{"compound": "GeH(GeH₃)₂–H + HF reaction in water (Ge–H cleavage, germanium cluster model)", "system": "direct mechanism with no adduct intermediate, 4 additional explicit waters, etchant concentration 1 mol/L", "method": "ωB97M-V/SMD//B3LYP-D4", "remark": "this method missed its lab check", "ΔGRC relative to isolated reactants (T = 25 °C) [kJ mol⁻¹]": 26.2, "G(TS) − ΣG(isolated reactants) at 25 °C for Ge–F formation and Ge–H scission with transfer of 5 H [kJ mol⁻¹]": 142.8, "Gibbs free energy of the product complex relative to the separated reactants at 25 °C [kJ mol⁻¹]": 21.4}
{"compound": "polar orthorhombic (Pca21) HfO2", "system": "(101) film at -1% biaxial strain, uniform polarization reversal with the polar and spacer layers swapping roles", "method": "r2SCAN+rVV10", "saddle-point volume per cation site [Å3]": 34.37, "calculated energy gap (at the transition state) [eV]": 5.28}
{"compound": "a single B adatom on bare TiN(100)", "method": "transition-state theory on RPBE with r2SCAN+rVV10's prefactor", "remark": "the same calculation in r2SCAN+rVV10 missed its lab check on barriers", "per-path rate constant for hopping in the lowest-barrier direction at 25 °C [s⁻¹]": 5.2e-06, "per-path rate constant for hopping in the lowest-barrier direction at 100 °C [s⁻¹]": 0.022, "per-path rate constant for hopping in the lowest-barrier direction at 250 °C [s⁻¹]": 290, "per-path rate constant for hopping in the lowest-barrier direction at 400 °C [s⁻¹]": 58000}
{"compound": "K + Bi system (two neutral atoms in free space)", "system": "lowest state found, impact parameter b = 0, vs. Ecm", "method": "scalar-relativistic PBE0", "remark": "not checked against measurements", "minimum internuclear distance at a collision energy of 300 eV [angstrom]": 0.900, "minimum internuclear distance at a collision energy of 1000 eV [angstrom]": 0.644, "minimum internuclear distance at a collision energy of 3000 eV [angstrom]": 0.4506}